Computed values

Cd2ZnS2Te in P3m1, #156 by GGA-PBEsol → bulk modulus 57 GPa
nickel molybdate(1 1 0) in Cmcm, #63, 4.7 Å thick film by r²SCAN → largest local spin magnetic moment μ_spin 1.628 Bohr magnetons
SrPt2Ge(10-10) in P63/mmc, #194, 3.8 Å thick film by r²SCAN+SOC (remark: doubtful: it includes the strain energy of another functional's geometry) → surface formation energy 1.51 J m⁻²
Pt2Si in I4/mmm, Rh substituting for Pt, 1 in 16 by GGA-PBEsol (remark: doubtful: the cell's symmetry or starting geometry may have kept it from a lower structure) → electronic DOS in a window of about ±0.4 eV centered on the Fermi energy 0.416 states/eV per atom